DFT results

MACE-MPA-0 (machine-learned potential) gives a Pb atom occupying a Ge lattice site (Pb_{Ge}) in La10Ge3As3 (P-62m, No. 189) (1 of 6 replaced) a substitution energy of 0.6 eV. SCAN+rVV10 predicts that a (100) thin film of Ni2Si (ca. 8 Å thick, outermost nickel exchanged for platinum) has a work function of 5.2 eV.